the Ge dopant in Al₃₉Ga₉N₄₈ was studied in HSE (32% exact exchange) with Kumagai-Oba charge correction, where its depth of the thermodynamic transition level ε(+/−) equals 0.598 eV, its effective correlation energy U equals -0.735 eV and its optical ionization energy E_opt equals 2.43 eV.
C-doped Al₃₆Ga₁₂N₄₈ under −2% strain was studied in HSE (32% exact exchange) with Kumagai-Oba charge correction, where its depth of the thermodynamic transition level ε(+/−) equals 1.23 eV and its effective correlation energy U equals -0.493 eV.
Within our DFT code (r²SCAN, Freysoldt), the C dopant in Al₃₅Ga₁₀In₃N₄₈ is found to have a depth of the thermodynamic transition level ε(+/−) of 0.494 eV, an effective correlation energy U of 0.114 eV and an optical ionization energy E_opt of 1.90 eV.
Ge in Al15Ga33N48 at +2% strain was studied in VASP (PBEsol, Makov-Payne), where its depth of the thermodynamic transition level ε(+/−) equals -0.970 eV and its effective correlation energy U equals 2.02 eV.
the Sn dopant in Al₃₁Ga₁₆B₁N₄₈ was studied in VASP (PBEsol, Makov-Payne), where its depth of the thermodynamic transition level ε(+/−) equals -0.206 eV, its effective correlation energy U equals 0.510 eV and its optical ionization energy E_opt equals 0.768 eV.
Within VASP (PBEsol, Makov-Payne), O-doped Al₄₈N₄₈ under −1% strain is found to have a depth of the thermodynamic transition level ε(+/−) of 0.172 eV, an effective correlation energy U of -0.227 eV and an optical ionization energy E_opt of 1.89 eV.
Within HSE (32% exact exchange) with Kumagai-Oba charge correction, Sn-doped Al₂₈Ga₂₀N₄₈ under +1% strain is found to have a depth of the thermodynamic transition level ε(+/−) of 0.304 eV and an effective correlation energy U of -0.215 eV.